DFT results

At the TASK level, C replacing O, plus added F, near the interface of an amorphous Al₂O₃ layer on amorphous InGaZnO₄ (z = 6.3 Å into amorphous InGaZnO₄, with z = 0 at interface 2) (remark: one site in one model; a metastable level in HSE06; the glass itself may hold the carrier; includes a wider rearrangement of the stack; its depth differs with its charge; the same calculation in HSE06 missed its lab check) shows a (+5/+4) charge transition level above the VBM of amorphous InGaZnO₄ of 1.92 eV.
According to r2SCAN meta-GGA, an O atom (bonded to 4 In; 3.55 Å from the defect) at an O vacancy holding one H (charge -1; as H on metal; the missing O was bonded to 2 In and 1 Ga; nearest metals In at 2.0 Å, Ga at 2.2 Å, In at 2.3 Å, In at 3.4 Å and Ga at 3.6 Å) in a-In–Ga–Zn–O with cation ratio In:Ga:Zn = 3:1:1 (remark: not checked against measurements; a learned potential made the glass; metals trap two of the electrons, and in HSE06 such forms are almost never as stable as charge +1; without the cell's charged background, about 0.2 eV higher per unit of positive charge; with the core hole its sign may differ) has an initial-state O 1s core-level shift (CLS) from the mean O binding energy in the defect-free film of 0.43 eV and an O 1s binding energy shift in the initial-state approximation, relative to the same atom without the defect of 0.02 eV.
At the rev-vdW-DF2 level, ScBr₂_ad → ScBr_ad + Br_ad on the (010) facet of ScSi terminated by both Sc and Si (axis lengths c < a < b) (remark: this method puts whole depositions too far uphill) shows an energy of reaction with all species adsorbed separately of 0.72 eV.
According to DD-r2SCAN, the Sn_{Ga}-V_{As} associate in gallium arsenide (ground-state structure at each charge state q) has a relaxation volume ΔV_rel of the 0 charge state of -7.4 Å³, a min. slope of formation energy vs. (001) biaxial tensile strain across orientational variants of the defect, charge 0 of -22 meV/%, a largest (most positive or least negative) strain derivative of the formation energy among defect orientations, (001) biaxial tension, q = 0 of 163 meV/%, a strain sensitivity of the defect formation energy under [110] uniaxial tensile stress, signed minimum over orientations (q = 0) of -25 meV/% and a dE_f/dε for uniaxial stress ∥ [110] (ε > 0 in tension, q = 0, max. over orientations) of 128 meV/%.